{"compound": "rhombohedral KScSe2", "space_group": "R-3m, No. 166", "method": "mBEEF", "theoretical smallest direct gap [eV]": 2.550}
{"compound": "cubic Cl6Cs2LiLu", "space_group": "Fm-3m, No. 225", "method": "DFT-LDA", "theoretical smallest direct gap [eV]": 5.054}